First-principles data

## N1 Ti2 (space group P42/mnm, No. 136), I bound to the N vacancy, I next to 8 Ti and 3 N, host Ti displaced off the lattice sites
PBEsol on rescaled r²SCAN geometries results
remark: not checked against measurements; the lowest interstitial has a host atom off its site, which may take a high barrier to reach; in the undisturbed crystal it would dissolve less, bind to vacancies more strongly and perhaps move faster; the small cell strains the interstitial, raising its energy
binding energy of interstitial I to the vacancy (positive if they attract, without zero-point energy): 1.32 eV
binding energy of interstitial I to the vacancy (positive if they attract, with zero-point energy from r2SCAN): 1.32 eV